First-principles data

Within HSE06, TaNbO5 (space group Pm) is found to have a calculated maximum gap around the Fermi energy of 3.103 eV and a calculated E_LUMO − E_HOMO of 3.103 eV.
ordered W0.5Mo0.5S0.5Te1.5 (space group Cm) was studied in HSE06@PBE, where its calculated minimum direct band gap equals 1.417 eV.
The Sb_{Ti} defect in KLaTi2O6 (space group P4/mmm) (x_Sb = 12.5%) was studied in GGA-PBEsol, where its cell parameter a equals 3.910 Å, its c equals 7.821 Å, its avg. dopant–NN distance (6 neighbors) equals 1.967 Å and its ΔV/V (per-atom volumes) equals 1.458 %.
Within GGA-PBEsol, an AlB2-type niobium diboride(11-20) slab (film 6.2 angstroms in thickness) is found to have an E_surf of 3.0 J/m2.
Within WC, a neutral Sn-on-Zn antisite in MgZnSn2O6 (space group R3) (40-atom cell) is found to have a calculated maximum gap around the Fermi energy of 1.339 eV and a calculated E_LUMO − E_HOMO of 0.763 eV.
Within GGA-PBE, SnGe2Se2Te (space group P3m1) is found to have a GH of 21.52 GPa, an aggregate Young's modulus Y (VRH) of 53.15 GPa, an elastic stiffness coefficient c11 of 83.99 GPa, an elastic stiffness coefficient c12 of 21.11 GPa and an elastic stiffness coefficient c13 of 20.59 GPa.
A sheet of Bi3SbTe6 (space group Pm) (2 layers) was studied in PET-MAD-S 1.6+D3(BJ) (machine-learned potential), where its energy of cleavage equals 0.3 J/m2.
Within GGA-PBE, ordered Al0.75Ga0.25P0.25As0.5Sb0.25 (space group Cm) is found to have an enthalpy of formation of -0.4 eV/atom.
A (111) surface slab of Al3Co (thickness t ≈ 11 Å) was studied in LDA, where its cell parameter a equals 5.274 Å, its mean nearest-neighbor separation equals 2.533 Å and its vertical distance between the top and bottom atoms equals 8.862 Å.
Within PET-OMat-S (machine-learned potential), the Au_{Li} defect in LiPt3CdZn3 (space group P-4m2) (substituted fraction x = 1/4) is found to have an energy of substitution of 1.2 eV.
Within GGA-PBE, the (100) surface of GaBi (gallium bismuthide) (space group P4/nmm) (film 9.3 angstroms in thickness) is found to have an E_surf of 0.4 J/m2.
Within HSE06@PBE, the (11-20) surface of ZnSiN2 (zinc silicon nitride) (space group R3m) (film 6.1 angstroms in thickness) is found to have a valence band maximum below the vacuum level of 6.6 eV.
a 2H-gallium phosphide(10-10) slab (film 6.6 angstroms in thickness) was studied in rSCAN, where its electron affinity χ equals 3.9 eV. Experimentally, GaP (F-43m) has an electron affinity of 3.7 eV.
Within GGA-PBE, the (10-11) surface of PtCu (space group R-3m) (6.9 Å film) (remark: doubtful: it includes the strain energy of another functional's geometry) is found to have an E_surf of 1.9 J/m2.
The (11-20) surface of TiO2 (space group P6222) (6.7 Å film) was studied in GGA-PBE, where its valence band maximum below the vacuum level equals 6.8 eV. Experiment gives TiO2 (phase not stated) an ionisation energy of 7.3 eV.
The B_{Si} defect in α-cristobalite silica (space group P43212) (x_B = 25%) was studied in PBE0, where its calculated maximum gap around the Fermi energy equals 6.197 eV, its calculated E_LUMO − E_HOMO equals 1.370 eV, its net magnetic moment of the simulation cell (spin only) equals 1 μB and its maximum site-projected spin moment equals 0.227 μB. In experiments on undoped SiO2 (quartz, P3121), the band gap is 9.0 eV (approximate).
The Vac_{S}^0 defect (next to 3 Mo) in MoVS4 (space group P-6m2) (24-atom simulation cell) was studied in PBE+D3(BJ), where its density of electronic states g(E) within roughly 0.4 eV on either side of the Fermi level equals 0.356 states/eV per atom, its spin polarization near the Fermi level equals -18.72 %, its net magnetic moment of the simulation cell (spin only) equals 3.097 μB and its maximum site-projected spin moment equals 0.717 μB.
an YIrC2(110) slab (space group Amm2) (film 8.5 angstroms in thickness) was studied in r²SCAN, where its valence band maximum below the vacuum level equals 3.7 eV.
Within LDA, an ordered Cd0.5Zn0.5Te(11-20) slab (space group P3m1) (film 4.4 angstroms in thickness) is found to have an electron affinity χ of 3.5 eV.
NbZrCN (space group P4/mmm) was studied in LDA, where its calculated Eg equals 0.0 eV.
Within HSE06, an ordered GeS0.2Se0.4Te0.4(010) slab (space group Cm) (film 4.0 angstroms in thickness) is found to have a valence band maximum below the vacuum level of 5.2 eV.
HfZrTi4N6 (space group Pm) was studied in GGA-PBEsol, where its density of electronic states g(E) within roughly 0.4 eV on either side of the Fermi level equals 0.399 states/eV per atom and its mixing energy relative to ZrTi2N3 and HfTi2N3 in the P2/m structure equals -1.123 meV atom⁻¹.
Within r²SCAN, a FeB-type hafnium monosilicide(001) slab (film 15.6 angstroms in thickness) (remark: doubtful: it includes the strain energy of another functional's geometry) is found to have an E_surf of 2.5 J/m2.
Within GGA-PBE, ordered Sn2Si0.5Ge0.5C2 (space group I-4) (remark: doubtful) is found to have an electron effective mass m* of 0.08 m₀.
Within GGA-PBEsol, HfTi2Nb3C3N3 (space group Cm) is found to have a mean N–neighbor distance (6 nearest neighbors) of 2.219 Å and a mean C–neighbor distance (6 nearest neighbors) of 2.177 Å.
Within r²SCAN, ordered AlAs0.75Sb0.25 (space group Amm2) (remark: doubtful: it includes the strain energy of another functional's geometry) is found to have an enthalpy of formation of -0.5 eV/atom.
a LaVN2F2(110) slab (space group Imma) (film 8.0 angstroms in thickness) was studied in PW91, where its valence band maximum below the vacuum level equals 5.3 eV.
The Sb_{W} defect in WVS4 (space group P-6m2) (substituted fraction x = 1/4) was studied in vdW-DF-C09, where its density of electronic states g(E) within roughly 0.4 eV on either side of the Fermi level equals 0.456 states/eV per atom, its spin polarization near the Fermi level equals -13.70 %, its net magnetic moment of the simulation cell (spin only) equals 2.413 μB and its maximum site-projected spin moment equals 0.657 μB.
ordered Sn0.2Ge0.8 (space group Cm) was studied in GGA-PBE, where its density of electronic states g(E) within roughly 0.4 eV on either side of the Fermi level equals 0.058 states/eV per atom.
Within GGA-PBE, a neutral Se-on-S antisite in Hf3ZrSi4Se2S2 (space group Cm) (48-atom cell, from the pure elements) (remark: doubtful: it includes the strain energy of another functional's geometry) is found to have a ΔEf of 0.6 eV.
A 2D form of O1-nickel dioxide (space group P-3m1) (2-layer) was studied in HSE03, where its calculated Eg equals 2.4 eV.
a scheelite-type silver perrhenate(001) slab (film 8.7 angstroms in thickness) was studied in r²SCAN, where its electron affinity χ equals 5.2 eV.